We ran rev-vdW-DF2 on atomic H on the N-terminated ε-TaN(10-11) surface (1.2 H atoms/nm², most stable site) and found that its height of H above the clean surface's top atoms is 0.30 Å, its distance from H to the nearest Ta is 1.94 Å and its Bader charge of H is -0.50 e.

When Al-terminated RuAl(100) with one Al atom in the surface plane replaced by H (H off-centre in the vacancy, vacancy formation energy included) is calculated with rev-vdW-DF2, the height of H above the clean surface's top atoms is -0.80 Å, the displacement of H from the lattice site is 0.92 Å, the distance from H to the nearest Ru is 1.82 Å, the distance from H to the nearest Al is 2.10 Å, the Bader charge of H is -0.20 e and the largest displacement of a host atom is 0.06 Å.

We ran rev-vdW-DF2 on the transition state for diffusion of H into the Si-terminated MnP-type RhSi(011) surface (axes b < a < c, the most weakly bound atom of an adsorbed layer of 10.1 H atoms/nm² (8 per cell), with the others left on the surface, between its most stable site on the surface and that up to 2.15 Å deep) and found that its height of H above the clean surface's top atoms is -0.64 Å, its distance from H to the nearest Si is 1.66 Å, its distance from H to the nearest Rh is 1.69 Å, its distance from H to the nearest other H of the layer is 2.79 Å and its Bader charge of H is -0.40 e.

We ran rev-vdW-DF2 on atomic H on the Al-terminated γ-TiAl(110) surface (indices of the four-atom cell, the most weakly bound atom of an adsorbed layer of 10.2 H atoms/nm² (7 per cell), with the others left on the surface, most stable site) and found that its height of H above the clean surface's top atoms is 2.03 Å, its distance from H to the nearest Al is 1.61 Å, its distance from H to the nearest other H of the layer is 2.71 Å and its Bader charge of H is -0.69 e.

When surface-bound atomic hydrogen on molybdenum (111) (1.9 × 10¹⁴ H atoms/cm², lowest-energy position) is calculated with rev-vdW-DF2, the height of H above the clean surface's top atoms is 1.01 Å, the distance from H to the nearest Mo is 1.88 Å and the Bader charge of H is -0.43 e.

We ran rev-vdW-DF2 on surface-bound atomic hydrogen on rhodium (100) (H coverage 15.5 atoms/nm² (9 per cell), most weakly bound adatom at its most stable site, the rest staying adsorbed) and found that its height of H above the clean surface's top atoms is 1.15 Å, its distance from H to the nearest Rh is 1.73 Å, its distance from H to the nearest H is 2.07 Å, its distance from H to the nearest other H of the layer is 2.07 Å and its Bader charge of H is -0.04 e.